DFT results

With PBEsol, we obtain for Al3Ir (P63/mmc) (remark: not checked against measurements; the lattice has imaginary phonons at 295 K in one or more functionals) a Fermi surface area summed over both spins of 12.9 Å⁻², a mean Fermi velocity of 6.48 ×10⁵ m/s and a density of states at the Fermi level of 0.250 states/(eV atom).
With TASK, we obtain for D022 HfGa<sub>3</sub> (remark: not checked against measurements) a Fermi surface area summed over both spins of 20.4 Å⁻², a mean Fermi velocity of 10.3 ×10⁵ m/s and a density of states at the Fermi level of 0.219 states/(eV atom).
Calculations on γ-TiCu (P4/nmm) with r2SCAN with spin–orbit coupling (remark: not checked against measurements) yield a Fermi surface area summed over both spins of 27.2 Å⁻², a mean Fermi velocity of 4.27 ×10⁵ m/s and a density of states at the Fermi level of 0.592 states/(eV atom).
With LAK, we obtain for fcc Ca (remark: not checked against measurements) a Fermi surface area summed over both spins of 21.6 Å⁻², a mean Fermi velocity of 5.89 ×10⁵ m/s and a density of states at the Fermi level of 1.16 states/(eV atom).
Calculations on YCu2Si2 (I4/mmm) with r²SCAN (remark: not checked against measurements) yield a Fermi surface area summed over both spins of 19.1 Å⁻², a mean Fermi velocity of 8.35 ×10⁵ m/s and a density of states at the Fermi level of 0.234 states/(eV atom).
With TASK, we obtain for intermetallic MgAg<sub>2</sub>In (Fm-3m) (remark: not checked against measurements; the lattice has imaginary phonons at 295 K in one or more functionals) a Fermi surface area summed over both spins of 25.1 Å⁻², a mean Fermi velocity of 15.5 ×10⁵ m/s and a density of states at the Fermi level of 0.191 states/(eV atom).
With TASK, we obtain for LaNi<sub>2</sub>Si (lanthanum nickel silicide) (R-3m) (remark: not checked against measurements) a Fermi surface area summed over both spins of 25.1 Å⁻², a mean Fermi velocity of 6.40 ×10⁵ m/s and a density of states at the Fermi level of 0.478 states/(eV atom).
With r2SCAN with spin–orbit coupling, we obtain for fcc Li (remark: not checked against measurements) a Fermi surface area summed over both spins of 31.7 Å⁻², a mean Fermi velocity of 9.34 ×10⁵ m/s and a density of states at the Fermi level of 0.471 states/(eV atom).
Calculations on tetragonal YC<sub>2</sub> with r²SCAN (remark: not checked against measurements) yield a Fermi surface area summed over both spins of 28.7 Å⁻², a mean Fermi velocity of 10.6 ×10⁵ m/s and a density of states at the Fermi level of 0.247 states/(eV atom).
With HSE06, we obtain for intermetallic CuBe<sub>2</sub> (Fd-3m) (remark: not checked against measurements) a Fermi surface area summed over both spins of 23.3 Å⁻², a mean Fermi velocity of 10.8 ×10⁵ m/s and a density of states at the Fermi level of 0.125 states/(eV atom).
With r²SCAN, we obtain for epsilon1-Cu<sub>3</sub>Ge (Pmmn) (cell chosen so that a < b) (remark: not checked against measurements) a Fermi surface area summed over both spins of 32.1 Å⁻², a mean Fermi velocity of 9.72 ×10⁵ m/s and a density of states at the Fermi level of 0.263 states/(eV atom).
Calculations on intermetallic LiPt (P-6m2) with HSE06 (remark: not checked against measurements) yield a Fermi surface area summed over both spins of 31.8 Å⁻², a mean Fermi velocity of 11.4 ×10⁵ m/s and a density of states at the Fermi level of 0.246 states/(eV atom).
With TASK, we obtain for half-Heusler MgNiBi (remark: not checked against measurements) a Fermi surface area summed over both spins of 27.4 Å⁻², a mean Fermi velocity of 7.47 ×10⁵ m/s and a density of states at the Fermi level of 0.470 states/(eV atom).
Calculations on Ti<sub>2</sub>InC MAX phase with r2SCAN with spin–orbit coupling (remark: not checked against measurements) yield a Fermi surface area summed over both spins of 15.4 Å⁻², a mean Fermi velocity of 5.30 ×10⁵ m/s and a density of states at the Fermi level of 0.281 states/(eV atom).
Calculations on D022 NbPd<sub>3</sub> with RPBE (remark: not checked against measurements) yield a Fermi surface area summed over both spins of 22.5 Å⁻², a mean Fermi velocity of 5.12 ×10⁵ m/s and a density of states at the Fermi level of 0.516 states/(eV atom).
With TASK, we obtain for gamma′-Cu<sub>3</sub>Al (cell chosen so that a < b) (remark: not checked against measurements) a Fermi surface area summed over both spins of 39.4 Å⁻², a mean Fermi velocity of 11.0 ×10⁵ m/s and a density of states at the Fermi level of 0.292 states/(eV atom).